compound; space group; theory; formation energy from the elements [eV atom⁻¹]
K2Cu3(SeO3)4; P-1, no. 2; r2SCAN+U; -1.11